When a supported Mn4 cluster on low-cristobalite SiO$_2$(101) covered with OSiMe3 at 2.4 groups/nm² and OH at 2.4 groups/nm² (most stable configuration found, no reaction with the surface) is calculated with r²SCAN+rVV10 (remark: this method missed its lab check; an atom lies within the surface; may include a change of the surface itself; includes the cost of raising sunken adatoms to the surface; rests on an intact structure that is metastable against reacting with the surface; its magnetic state differs between methods), the energy gain per atom on clustering of isolated adatoms (positive if clustering is favourable) is 0.86 eV and the energy to remove one atom from the cluster as an isolated adatom is 1.61 eV.
We ran r²SCAN+rVV10 on Mn cluster with 3 atoms on H-covered Si(111), at one H per top Si atom (putative ground state, reactive adsorption included) (remark: this method missed its lab check; an atom lies within the surface; includes the cost of raising sunken adatoms to the surface; it reacts with the surface, and a lower structure may well be missing; its magnetic state differs between methods) and found that its energy gain per atom on clustering of isolated adatoms (positive if clustering is favourable) is 0.39 eV.